We ran PBEsol ΔSCF on r2SCAN+rVV10 geometries on a C atom (in C2H5; bonded to 2 H and C, and to O of the surface) of reacted GaEt3 (split into C2H5Ga (on Ir and O), C2H5 (on O) and C2H5 (on Ir)) on Ir(111) slab with a p(2×2) array of O adatoms in threefold fcc positions (¼ monolayer) (adsorbed at an areal density of 0.98/nm²) (remark: its lab check passed, but had no case like this; other products may be lower) and found that its core-level C 1s binding energy (from the Fermi level, calibrated to one measured line) is 285.37 eV.
We ran r2SCAN ΔSCF on r2SCAN+rVV10 geometries on a C atom (in C11H13Hf; bonded to H, 2 C and Hf; one of 10 alike) of the adsorbed product of the step O-H* + HfCp2Me2 → O-Hf(C5H5)2Me* + CH4 on hydroxylated monoclinic HfO2(-111), with 2.3 terminal OH and 2.3 bridging OH per nm² (coverage 0.76 per nm²) (remark: its lab check passed, but had no case like this; the product may have lower forms) and found that its core-level C 1s binding energy (from the vacuum level of the adsorbate-free surface, calibrated to one measured line) is 289.64 eV.
We ran PBEsol ΔSCF on r2SCAN+rVV10 geometries on a C atom (in C7H6O; bonded to 3 C) of reacted benzaldehyde (turned into C8H9O (with CH3 from the slab, on Si)) on α-cristobalite SiO₂ (101) with a trimethylsiloxy grafting density of 2.4 nm⁻² and a surface OH density of 2.4 nm⁻² (adsorbed at an areal density of 0.61/nm²) (remark: its lab check passed, but had no case like this; one of several forms of this termination; other products may be lower) and found that its core-level C 1s binding energy (from the vacuum level of the adsorbate-free surface, calibrated to one measured line) is 289.33 eV.
When a C atom (in C3H9Si; bonded to 3 H and Si; one of 3 alike) of the adsorbed product of the step SiMe3(NMe2) → SiMe3* + NMe2* on clean (100)-oriented TiN surface (adsorbed at an areal density of 0.86/nm²) is calculated with PBEsol ΔSCF on r2SCAN+rVV10 geometries (remark: its lab check passed, but had no case like this; the product may have lower forms; the hole is probably overscreened in this small cell), the core-level C 1s binding energy (from the Fermi level, calibrated to one measured line) is 285.22 eV.
When a C atom (in C3H7ClSi; bonded to 3 H and C) of reacted Si(nPr)Cl3 (split into C3H7ClSi (on O and Ru) and 2 × Cl (on Ru)) on O-precovered Ru(0001) (0.25 ML, hcp sites, 2×2) (adsorbed at an areal density of 0.99/nm²) is calculated with PBEsol ΔSCF on r2SCAN+rVV10 geometries (remark: its lab check passed, but had no case like this; other products may be lower; the hole is probably overscreened in this small cell; a charge-transfer final state, so the main line may lie higher), the core-level C 1s binding energy (from the Fermi level, calibrated to one measured line) is 284.74 eV.
We ran PBEsol ΔSCF on r2SCAN+rVV10 geometries on a C atom (bonded to 3 C and N; C-C 1.52 to 1.53 Å, C-N 1.55 Å) of intact adsorbed SiH2(NHtBu)2 on pristine CoSi₂(111) terminated by a complete Si–Co–Si triple layer (adsorbed at an areal density of 0.91/nm²) (remark: its lab check passed, but had no case like this; at best metastable, as a reacted form is lower) and found that its core-level C 1s binding energy (from the Fermi level, calibrated to one measured line) is 286.35 eV.
When a C atom (in C6H16NSi; bonded to H, 2 C and N; one of 2 alike) of reacted SiH3(NiPr2) (split into C6H16NSi (on Ga and O) and H (on Zn)) on clean amorphous InGaZnO₄ (adsorbed at an areal density of 0.86/nm²) is calculated with HSE06 ΔSCF on r2SCAN+rVV10 geometries (remark: its lab check passed, but had no case like this; one small patch, and a learned potential made the glass; other products may be lower), the core-level C 1s binding energy (from the vacuum level of the adsorbate-free surface, calibrated to one measured line) is 292.18 eV.
When a C atom (bonded to 3 H and C; one of 3 alike) of intact adsorbed AlEt3 on amorphous Si₃N₄ with NH₂ and NH surface densities of 4.3 and 4.3 nm⁻², respectively (adsorbed at an areal density of 0.86/nm²) is calculated with HSE06 ΔSCF on r2SCAN+rVV10 geometries (remark: its lab check passed, but had no case like this; one small patch, and a learned potential made the glass; the surface is metastable, as it has a lower form), the core-level C 1s binding energy (from the vacuum level of the adsorbate-free surface, calibrated to one measured line) is 288.15 eV.
We ran RPBE ΔSCF on r2SCAN+rVV10 geometries on a C atom (bonded to 3 H and N; one of 2 alike) of intact adsorbed HNMe2 on TiSi₂(001) (Strukturbericht C54, clean surface) (adsorbed at an areal density of 0.64/nm²) (remark: its lab check passed, but had no case like this; the thin slab distorts; the surface is metastable, as it has a lower form) and found that its core-level C 1s binding energy (from the Fermi level, calibrated to one measured line) is 286.41 eV.
When a C atom (bonded to 2 H, N and C) of gaseous (3-dimethylaminopropyl)dimethylindium (InMe2(dmp)) (molecule in vacuo) is calculated with PBEsol ΔSCF on r2SCAN+rVV10 geometries (remark: its lab check passed, but lacked some of these elements), the core-level C 1s binding energy (from the vacuum level, calibrated to one measured line) is 291.43 eV and the core-level C 1s binding-energy shift (relative to C bonded to 4 H in gaseous CH4) is 0.59 eV.
We ran PBEsol ΔSCF on r2SCAN+rVV10 geometries on a C atom (bonded to O and Ru, and to 3 Mo of the surface; one of 3 alike) of intact adsorbed tricarbonyl(2,3-dimethylbutadiene)ruthenium on bare Mo(110) (coverage 0.89 per nm²) (remark: its lab check passed, but had no case like this; at best metastable, as a reacted form is lower) and found that its core-level C 1s binding energy (from the Fermi level, calibrated to one measured line) is 284.98 eV.
We ran r2SCAN ΔSCF on r2SCAN+rVV10 geometries on a C atom (bonded to 3 H and N; one of 6 alike) of intact adsorbed Al(NMe2)3 on clean (110)-oriented RuAl surface (adsorbed at an areal density of 1.00/nm²) (remark: its lab check passed, but had no case like this) and found that its core-level C 1s binding energy (from the Fermi level, calibrated to one measured line) is 285.47 eV.
We ran r2SCAN ΔSCF on r2SCAN+rVV10 geometries on a C atom (bonded to 3 H and O; one of 4 alike) of intact adsorbed Hf(OMe)4 on hydroxylated α-Al2O3(0001), with 15.3 bridging OH per nm² (coverage 0.73 per nm²) (remark: its lab check passed, but had no case like this) and found that its core-level C 1s binding energy (from the vacuum level of the adsorbate-free surface, calibrated to one measured line) is 289.92 eV.
When a C atom (bonded to 3 H and N; one of 4 alike) of intact adsorbed SiH2(NMe2)2 on clean (100) surface of silicon with p(2×2) ordering of buckled dimers (adsorbed at an areal density of 0.85/nm²) is calculated with PBEsol ΔSCF on r2SCAN+rVV10 geometries (remark: its lab check passed, but had no case like this; partly dissociated, with a bond stretched by over 18%), the core-level C 1s binding energy (from the vacuum level of the adsorbate-free surface, calibrated to one measured line) is 291.02 eV.
We ran PBEsol ΔSCF on r2SCAN+rVV10 geometries on a C atom (bonded to H and 2 C; one of 3 alike) of gaseous tris(acetylacetonato)cobalt (Co(acac)3) (isolated molecule) and found that its core-level C 1s binding energy (from the vacuum level, calibrated to one measured line) is 289.22 eV and its core-level C 1s binding-energy shift (relative to C bonded to 4 H in gaseous CH4) is -1.62 eV.
When a C atom (bonded to H, 2 C and Ir; C-C 1.42 to 1.44 Å, C-Ir 2.28 Å; one of 2 alike) of gaseous (1,5-cyclooctadiene)(ethylcyclopentadienyl)iridium (Ir(EtCp)(cod)) (isolated molecule) is calculated with HSE06 ΔSCF on r2SCAN+rVV10 geometries (remark: its lab check passed, but lacked some of these elements), the core-level C 1s binding energy (from the vacuum level, calibrated to one measured line) is 290.05 eV and the core-level C 1s binding-energy shift (relative to C bonded to 4 H in gaseous CH4) is -0.80 eV.